hexagonal GaN, B–Fe complex (B(Ga)–Fe(Ga)), charge +1, spin 3, about C1 symmetry, nucleus: Fe with 4 N at 1.94 to 2.06 Å, part of the defect and with the most spin by DFT-HSE06 (remark: transition-metal guests' couplings missed their lab check; a state with opposed spins is lower; not HSE06's ground state; the orbital term is left out, and may be large) => principal value of A(⁵⁷Fe) closest to zero -12.6 MHz, intermediate-magnitude eigenvalue of the iron-57 hyperfine A-tensor -12.7 MHz, largest-magnitude principal value of the ⁵⁷Fe hyperfine tensor -13.1 MHz, core contribution to A_iso(⁵⁷Fe) -22.9 MHz